corundum (Al$_{2}$O$_{3}$), complex of aluminum-site silicon and aluminum-site carbon (Si$_\text{Al}$–C$_\text{Al}$), charge +2, atom: O with 1 C at 1.30 Å and 1 Al at 2.02 Å, 1.3 Å from the defect
functional: DFT-r2SCAN
ground-state Bader charge of O: -1.38 e
change in O Bader charge relative to the perfect crystal: 0.29 e

(101)-oriented α-cristobalite SiO$_{2}$ with a single-silanol surface concentration of 4.9 × 10¹⁴ cm⁻², surface O atom (bonded to H and Si, and to Ta of the adsorbate; donating an H bond to O; level with the adsorbate-free surface's top heavy atom) beside intact adsorbed TaF5, adsorbate coverage of 0.61 per nm²
functional: r²SCAN on r²SCAN+rVV10 geometries
ground-state Bader charge of O: -1.47 e
final-state Bader charge of O, including the core-hole charge: -0.92 e

hydroxylated monoclinic HfO$_{2}$($\bar{1}$11) surface (2.3 terminal OH/nm², 2.3 bridging OH/nm²), surface O atom (bonded to 2 Hf, and to Zn of the adsorbate; 0.7 Å below the adsorbate-free surface's top heavy atom) beside the adsorbed product of the step O-H* + ZnEt2 → O-ZnEt* + C2H6, adsorbate coverage of 0.76 per nm²
functional: r²SCAN on r²SCAN+rVV10 geometries
remark: the product may have lower forms
ground-state Bader charge of O: -1.28 e
final-state Bader charge of O, including the core-hole charge: -0.78 e

hydroxylated ($\bar{1}$11) face of monoclinic-phase ZrO$_{2}$ bearing 4.5 bridging OH groups per square nanometer, surface O atom (bonded to 3 Zr, and to Hf of the adsorbate; 0.6 Å below the adsorbate-free surface's top heavy atom) beside reacted Hf(NEtMe)4 (turned into C12H33HfN4 (with H from the slab, on O and Zr)), adsorbate coverage of 0.75 per nm²
functional: r²SCAN on r²SCAN+rVV10 geometries
remark: other products may be lower
ground-state Bader charge of O: -1.38 e
final-state Bader charge of O, including the core-hole charge: -0.84 e

InGaZnO$_{4}$ [P2/m], zinc-site magnesium (Mg$_\text{Zn}$), Ga and Zn ordered in rows, charge 0, atom: O with 2 Ga at 1.87 to 2.16 Å, 1 Mg at 1.97 Å and 1 Zn at 1.98 Å, 2.0 Å from the defect
functional: DFT-r2SCAN
ground-state Bader charge of O: -1.38 e
change in O Bader charge relative to the perfect crystal: -0.08 e